Computed values

formula	system	theory	result
vapor-phase ligand metathesis of MoCl5 with SiH2Cl2 giving MoHCl4 and SiHCl3	-	ωB97X-D3(BJ)	Mo-Cl distance (reacting bond in the first reactant) 2.28 Å; Mo-Cl Mayer bond order (reacting bond in the first reactant) 1.13; Hirshfeld charge on the Mo in the first reactant 0.65 e; Si-H distance (reacting bond in the second reactant) 1.47 Å; Si-H Mayer bond order (reacting bond in the second reactant) 0.94; Hirshfeld charge on the Si in the second reactant 0.35 e
the reactant complex of the gas-phase insertion MoCl4 + SiF2 → Mo(SiClF2)Cl3	triplet	ωB97X-D3(BJ)	Mo-Cl distance (bond that the reaction breaks) 2.30 Å; Mo-Cl Mayer bond order (bond that the reaction breaks) 0.87; Mo-Si distance (bond that the reaction forms) 3.39 Å; Mo-Si Mayer bond order (bond that the reaction forms) 0.05; Si-Cl distance (bond that the reaction forms) 2.66 Å; Si-Cl Mayer bond order (bond that the reaction forms) 0.32
MoO2Cl2···HCOOH precursor complex on the gas-phase protolysis pathway to MoO2(HCOO)Cl + HCl	spin multiplicity 1	ωB97X-D3(BJ)	Mo-Cl distance (bond that the reaction breaks) 2.28 Å; Mo-Cl Mayer bond order (bond that the reaction breaks) 1.02; H-O distance (bond that the reaction breaks) 0.99 Å; H-O Mayer bond order (bond that the reaction breaks) 0.91; Mo-O distance (bond that the reaction forms) 2.34 Å; Mo-O Mayer bond order (bond that the reaction forms) 0.27
entrance-channel complex of the gas-phase MoCl4 + SiH(CH3)3 → MoHCl3 + SiCl(CH3)3 exchange reaction	2S+1 = 3	ωB97X-D3(BJ)	Mo-Cl distance (bond that the reaction breaks) 2.25 Å; Mo-Cl Mayer bond order (bond that the reaction breaks) 1.06; Si-H distance (bond that the reaction breaks) 1.52 Å; Si-H Mayer bond order (bond that the reaction breaks) 0.60; Mo-H distance (bond that the reaction forms) 1.91 Å; Mo-H Mayer bond order (bond that the reaction forms) 0.28
product-complex minimum on the gas-phase potential energy surface for MoCl5 + SiH(OSiH3)3 → MoHCl4 + SiCl(OSiH3)3	doublet; second reactant: a molecular model of a hydride; surface modeled: silica	ωB97X-D3(BJ)	Mo-Cl distance (bond that the reaction breaks) 4.71 Å; Mo-Cl Mayer bond order (bond that the reaction breaks) 0.00; Si-H distance (bond that the reaction breaks) 3.54 Å; Si-H Mayer bond order (bond that the reaction breaks) 0.00; Mo-H distance (bond that the reaction forms) 1.64 Å; Mo-H Mayer bond order (bond that the reaction forms) 0.91
transition state of the gas-phase protolysis MoO2Cl2 + HN(CH3)2 → MoO2(N(CH3)2)Cl + HCl	singlet reaction channel	ωB97X-D3(BJ)	Mo-Cl distance (breaking bond) 3.13 Å; Mo-Cl Mayer bond order (breaking bond) 0.26; H-N distance (breaking bond) 1.42 Å; H-N Mayer bond order (breaking bond) 0.23; Mo-N distance (forming bond) 2.00 Å; Mo-N Mayer bond order (forming bond) 0.79
ligand-exchange intermediate for MoCl4(g) + AlI3(g) → MoCl3I(g) + AlClI2(g)	triplet electronic state, with both the bonds the reaction breaks and those it forms	ωB97X-D3(BJ)	Mo-Cl distance (bond that the reaction breaks) 2.58 Å; Mo-Cl Mayer bond order (bond that the reaction breaks) 0.50; Al-I distance (bond that the reaction breaks) 2.64 Å; Al-I Mayer bond order (bond that the reaction breaks) 0.58; Mo-I distance (bond that the reaction forms) 2.64 Å; Mo-I Mayer bond order (bond that the reaction forms) 0.92
gas-phase association complex of MoCl5 and B(OH)(OSiH3)2 preceding formation of Mo(OB(OSiH3)2)Cl4 with loss of HCl	doublet; second reactant: a molecular model of boron's hydroxyl; surface modeled: silica	ωB97X-D3(BJ)	Mo-Cl distance (bond that the reaction breaks) 2.27 Å; Mo-Cl Mayer bond order (bond that the reaction breaks) 1.16; H-O distance (bond that the reaction breaks) 0.97 Å; H-O Mayer bond order (bond that the reaction breaks) 0.87; Mo-O distance (bond that the reaction forms) 2.27 Å; Mo-O Mayer bond order (bond that the reaction forms) 0.20
gaseous MoCl2(OEt)⁺	triplet, cation of: dichloro(ethoxo)molybdenum	ωB97X-D3(BJ)	Mo-Cl distance (center to ligand) 2.189 Å; Mo-O distance 1.735 Å; Cl-Mo-Cl angle 114 degrees; smallest Cl-Mo-O angle 122 degrees; largest Cl-Mo-O angle 124 degrees
gas-phase ligand-exchange TS for MoCl5 + SiH(CH3)3 → MoHCl4 + SiCl(CH3)3	doublet-state reaction	ωB97X-D3(BJ)	Mo-Cl distance (breaking bond) 2.48 Å; Mo-Cl Mayer bond order (breaking bond) 0.72; Si-H distance (breaking bond) 1.66 Å; Si-H Mayer bond order (breaking bond) 0.33; Mo-H distance (forming bond) 1.72 Å; Mo-H Mayer bond order (forming bond) 0.55